According to r2SCAN, Rh5ZnAl4 (P4/mmm) has a Drude plasma energy ħΩ_p of 4.44 eV, a √⟨v_F²⟩ of 7.92 ×10⁵ m/s, a bulk resistivity × electron mean free path of 22.5 ×10⁻¹⁶ Ω m², a lowest plasma frequency ωp of 4.12 eV, a maximum Drude plasma frequency of 4.60 eV and a ρ × λ (best axis) of 21.1 ×10⁻¹⁶ Ω m².
According to r2SCAN, tetragonal Ba2Mg3AgGe4 (P-4m2, #115) has a Drude plasma energy ħΩ_p of 3.97 eV, a √⟨v_F²⟩ of 5.99 ×10⁵ m/s, a bulk resistivity × electron mean free path of 20.3 ×10⁻¹⁶ Ω m², a lowest plasma frequency ωp of 2.26 eV, a maximum Drude plasma frequency of 4.60 eV and a ρ × λ (best axis) of 15.6 ×10⁻¹⁶ Ω m².